crystal  space group  system  functional  remark  result
YAuSi  P6₃/mmc, hexagonal  neutral Si vacancy, 24-atom simulation cell  DFT-r2SCAN  -  average outward breathing displacement of the defect's nearest neighbours 0.001 Å; maximum atomic displacement in the host lattice 0.043 Å
ordered W₀.₄Mo₀.₆SSe  Cm, monoclinic  isolated sheet, 1L  r²SCAN+D3(BJ)  -  mean nearest-neighbour distance 2.440 Å; separation of the outermost nuclei along the surface normal 3.577 Å; cell parameter a 3.237 Å; unit cell dimension b 27.98 Å
Zn₂HgIn₃P₃S₃  Cm, monoclinic  -  DFT-r2SCAN  -  electron effective mass m* 0.12 mₑ
ScIn3GaN5  R3m  neutral In vacancy (site 2 of 3), 30-atom cell, from the pure elements  r²SCAN+D3(BJ)  doubtful: it includes the strain energy of another functional's geometry  ΔEf 6.46 eV
Mg₉In₄  I4/m, tetragonal  neutral In vacancy, 39-atom simulation cell  DFT-r2SCAN  -  average outward breathing displacement of the defect's nearest neighbours -0.029 Å; maximum atomic displacement in the host lattice 0.100 Å
MgNi₄O₈  R3̄m, rhombohedral  -  DFT-PBEsol  not the ground state; doubtful: the moment doesn't fit the electron count, so bands are partly filled on this k-mesh  highest spin moment of any atom 1.465 μ_B
ZrTi2Pt3Si3  P3m1  -  SevenNet-0 (machine-learned potential)  -  volume per atom 17.9 Å³/atom
Co₂NiCu  R3m, rhombohedral  (112̄0) slab, film thickness 6.2 Å  DFT-HSE06  -  work function φ 4.11 eV
ordered Hf₀.₈Zr₀.₂S₀.₂Se₁.₈  P3m1, trigonal  neutral Se vacancy (site 3 of 9), 45-atom supercell, referenced to the pure elements  PET-OMat-S+D3(BJ) (machine-learned potential)  -  ΔEf 3.38 eV
CoAsP  P21/c  -  DFT-r2SCAN  -  hole effective mass (harmonic mean over directions) 0.472 mₑ; 50th-percentile optical transition energy 3.040 eV
HfCo2Ga  P63/mmc  -  DFT (LDA)  doubtful: it includes the strain energy of another functional's geometry  formation enthalpy -0.45 eV/atom
AuAg₃In₂  P3m1, trigonal  -  DFT-HSE06  -  DOS within ~0.4 eV of EF 0.278 states/eV per atom
Ba₅LaO₆  C2/m, monoclinic  neutral Ba vacancy (site 1 of 3), 36-atom simulation cell  DFT-r2SCAN  -  average outward breathing displacement of the defect's nearest neighbours 0.246 Å; maximum atomic displacement in the host lattice 0.293 Å
Nb3Mo  Fm-3m  -  r²SCAN+rVV10  -  DOS within ~0.4 eV of EF 1.062 states/eV per atom
Cr2NiB2  P4/mbm  neutral Cr-on-Ni antisite, 40-atom cell, from the pure elements  MACE-MPA-0 (machine-learned potential)  -  ΔEf -0.23 eV
KTlTe₂  I4/mcm, tetragonal  -  PET-OMat-S (machine-learned potential)  -  arithmetic mean of the Voigt and Reuss shear moduli 3.17 GPa; Young's modulus (Voigt–Reuss–Hill average) 8.89 GPa; C11 22.68 GPa; C12 11.97 GPa; C13 8.10 GPa; C33 35.13 GPa